Calculated properties

Crystal & System & Functional & Remark & Lower bound of log10 of the TiSi2(001)-to-SiO2 uptake-rate ratio at 150 °C & Lower bound of log10 of the TiSi2(001)-to-SiO2 uptake-rate ratio at 250 °C & Lower bound of log10 of the TiSi2(001)-to-SiO2 uptake-rate ratio at 350 °C & Upper end of the estimated range of log10 of the TiSi2(001)-to-SiO2 uptake rate ratio at 150 °C & Upper end of the estimated range of log10 of the TiSi2(001)-to-SiO2 uptake rate ratio at 250 °C & Upper end of the estimated range of log10 of the TiSi2(001)-to-SiO2 uptake rate ratio at 350 °C \\
\hline
bare C54-TiSi2(001) versus amorphous SiO2 with 4.1 OH per nm² & initial uptake of tricarbonyl(1,3-cyclohexadiene)ruthenium with no inhibitor, precursor at 10 Pa & transition-state theory on rev-vdW-DF2//r2SCAN+rVV10 (no better than guessing on published processes) & this method missed its lab check on sticking probabilities; first steps on ideal surfaces, not a film's selectivity; one patch of a glass that a learned potential made; the limits are for a further step that takes 1 s or no time; the slab has a lower form; this approach missed its lab check on selectivity; uptake on SiO2 may be too low; uptake on TiSi2(001) may be too high & 5.1 & 5.2 & 5.3 & 14.5 & 14.6 & 12.9 \\